At the r2SCAN meta-GGA level, EuGdCuS3 [Cmcm] shows a nearest-neighbour bond length d(Cu–S) of 2.32 angstrom, a nearest-neighbour bond length d(Gd–S) of 2.76 angstrom and a nearest-neighbour bond length d(Eu–S) of 2.94 angstrom.
At the r²SCAN+rVV10 level, C₁₂H₁₄Cl₆N₂Pu [P1̄, #2] shows a nearest-neighbour bond length d(N–H) of 1.03 angstrom, a nearest-neighbour bond length d(H–C) of 1.08 angstrom, a shortest C–C bond length of 1.38 angstrom, a nearest-neighbour bond length d(H–Cl) of 2.25 angstrom and a nearest-neighbour bond length d(Pu–Cl) of 2.58 angstrom.
According to r²SCAN+U, Ba₄TiRe₂O₁₂ [R3̄m, #166] has a nearest-neighbour bond length d(Re–O) of 1.83 angstrom, a nearest-neighbour bond length d(Ti–O) of 2.01 angstrom and a nearest-neighbour bond length d(Ba–O) of 2.75 angstrom.
According to r²SCAN+rVV10, RbBaTaS₄ [P2₁/m, #11] has a nearest-neighbour bond length d(Ta–S) of 2.26 angstrom, a nearest-neighbour bond length d(Ba–S) of 3.16 angstrom and a nearest-neighbour bond length d(Rb–S) of 3.38 angstrom.
According to r²SCAN+U, La₂NiPdO₆ [C2/m, #12] has a nearest-neighbour bond length d(Pd–O) of 2.00 angstrom, a nearest-neighbour bond length d(Ni–O) of 2.02 angstrom and a nearest-neighbour bond length d(La–O) of 2.38 angstrom.
According to r²SCAN+U, K₂VF₆ [C2/m, #12] has a nearest-neighbour bond length d(V–F) of 1.84 angstrom and a nearest-neighbour bond length d(K–F) of 2.80 angstrom.
At the r²SCAN+rVV10 level, C₁₈H₁₂Cl₄ [P2₁/c, #14] shows a nearest-neighbour bond length d(C–H) of 1.08 angstrom, a shortest C–C bond length of 1.36 angstrom and a nearest-neighbour bond length d(C–Cl) of 1.73 angstrom.
According to r2SCAN meta-GGA, DyCoSi [Pnma, #62] has a nearest-neighbour bond length d(Co–Si) of 2.38 angstrom and a nearest-neighbour bond length d(Dy–Co) of 2.81 angstrom.
According to r2SCAN meta-GGA, SrCa₃Au₂ [Pmc2₁, #26] has a nearest-neighbour bond length d(Ca–Au) of 3.03 angstrom and a nearest-neighbour bond length d(Sr–Au) of 3.34 angstrom.
According to r2SCAN meta-GGA, CrCo₅ [C2/m, #12] has a shortest Co–Co bond length of 2.45 angstrom and a nearest-neighbour bond length d(Cr–Co) of 2.51 angstrom.
According to r²SCAN+U, BiNiPtO6 [P42nm] has a nearest-neighbour bond length d(Pt–O) of 1.95 angstrom, a nearest-neighbour bond length d(Ni–O) of 2.02 angstrom and a nearest-neighbour bond length d(Bi–O) of 2.10 angstrom.
According to r²SCAN+rVV10, Cs2DyPu2S6 [C2/m] has a nearest-neighbour bond length d(Dy–S) of 2.74 angstrom, a nearest-neighbour bond length d(Pu–S) of 2.74 angstrom and a nearest-neighbour bond length d(Cs–S) of 3.50 angstrom.
At the r²SCAN+rVV10 level, TlGa3Cl8 [C2/m] shows a nearest-neighbour bond length d(Ga–Cl) of 2.17 angstrom and a nearest-neighbour bond length d(Tl–Cl) of 3.22 angstrom.
At the r2SCAN meta-GGA level, Sr₅Mg₁₈Si₁₃ [P6̄2m, #189] shows a shortest Si–Si bond length of 2.39 angstrom, a nearest-neighbour bond length d(Mg–Si) of 2.67 angstrom and a nearest-neighbour bond length d(Sr–Si) of 3.28 angstrom.
At the r²SCAN+U level, Rb3Co2F9 [C2] shows a nearest-neighbour bond length d(Co–F) of 1.83 angstrom and a nearest-neighbour bond length d(Rb–F) of 2.83 angstrom.
At the r2SCAN meta-GGA level, Ca₂MgIr₂In₃ [Cm, #8] shows a nearest-neighbour bond length d(Mg–Ir) of 2.72 angstrom, a nearest-neighbour bond length d(Ir–In) of 2.74 angstrom and a nearest-neighbour bond length d(Ca–Ir) of 2.97 angstrom.